Computed values

r²SCAN+U gives MgMn₄O₈ (Pm, No. 6) a magnetic moment per atom of 0.00 μB/atom.

DFT-r2SCAN gives CaRhSc (P4/nmm, No. 129) an average volume of calcium atoms by Bader partitioning of 16.7 Å3, an average volume of scandium atoms by Bader partitioning of 12.5 Å3 and an average volume of rhodium atoms by Bader partitioning of 41.7 Å3.